Computed values

MACE-MPA-0 (machine-learned potential) gives zinc-blende SiGe (-0.5% [110] uniaxial strain) a V/N of 21.6 Å³/atom.
GGA-PBEsol predicts that SrCaNb2N2O4 (I4mm) has an orientationally averaged electronic relative permittivity εr,∞ of 5.483, a directionally averaged long-wavelength refractive index of 2.342 and an optical birefringence (extraordinary minus ordinary) of 0.098.
MACE-MPA-0 (machine-learned potential) gives Pb₅SSe₄ (I4/mmm) (remark: without LO-TO splitting) a highest-frequency Γ mode without LO–TO splitting of 210 cm^-1.
GGA-PBEsol predicts that SrAg2Te2 (I4/mmm) has a reciprocal of the direction-averaged inverse hole effective mass of 0.396 m_0, a Voigt–Reuss–Hill shear modulus of 15.95 GPa, a polycrystalline Young's modulus (Hill) of 43.27 GPa, an elastic modulus C11 of 85.72 GPa and an elastic modulus C12 of 24.44 GPa.